DFT results

Ag2CdSiSTe3 in Cm by DFT (PBEsol) -> formation energy -0.18 eV per atom
PtNO$_2$F$_6$ in Cmmm, No. 65, +0.8% [010] uniaxial strain by DFT-LDA -> magnetic moment 0.10 μB per atom
BaRu$_2$Ge$_2$ in Fddd, No. 70, at a pressure of 6 GPa by DFT (PBEsol) -> volume 19.9 Å³ per atom
CdSbP in R3m by vdW-DF-C09 -> lowest optical phonon at the zone centre (negative if imaginary) 76.51 cm⁻¹
B$_3$Al$_5$As$_3$Sb$_5$ in R3m, No. 160 by PET-OMat-S (machine-learned potential) -> volume 23.4 Å³ per atom
Ta3WCN2 in Imm2 by WC -> density of states within about 0.2 eV of the Fermi level 0.315 states/eV per atom
gallium orthotantalate (GaTaO$_4$) in P1, No. 1 by DFT (PBEsol) -> formation energy -2.49 eV per atom
baddeleyite-type scandium oxide fluoride, (001)-plane biaxial strain: +1% by r2SCAN meta-GGA -> electron effective mass 2.68 electron masses
TaNb2MoS8 in Pmm2, at 1.5 GPa by GFN1-xTB (tight binding) (remark: doubtful: this method may have relaxed the cell to another structure than the given one) -> volume 16.3 Å³ per atom
Ba$_3$ZnSe$_4$ in R-3c, No. 167, [0001] axis strained by +1.6%, remaining dimensions unchanged by GW (G0W0@HSE06) -> computed smallest direct gap 3.166 eV, median energy of the optical transitions 6.908 eV
Hf$_4$CrCN$_4$ in I4mm, No. 107 by HSE06 hybrid DFT -> largest spin moment on one atom 3.219 μB
AgRbK$_2$Cl$_4$ in P2/m, No. 10 by DFT (PBEsol) -> transverse speed of sound in a polycrystal 1.600 km/s, elastic Debye temperature 171.7 K
Sc$_2$FeGa$_4$Sn$_2$ in I4/mmm, No. 139, (001)-plane biaxial strain: +0.75% by r2SCAN meta-GGA -> volume 19.1 Å³ per atom
BaCrPO6 in P312, on the lattice of BaMoPO6 by vdW-DF-cx -> largest spin moment on one atom 1.057 μB
ordered Al$_2$Sn$_{0.5}$Ge$_{0.5}$Te in I-4, No. 82 by HSE06 hybrid DFT -> electron effective mass 0.20 electron masses
wurtzite carborundum by r2SCAN meta-GGA -> density 3.223 g/cm³, mean distance to the nearest neighbour 1.882 Å, lattice constant a 3.074 Å, lattice constant c 5.047 Å, mean distance from the C site to its 4 nearest neighbours 1.886 Å; vs measured: density = 3.2 g/cm³ (2H wurtzite, single crystal, X-ray density, X-ray diffraction), a = 3.081, c = 5.039 Å (α, wurtzite)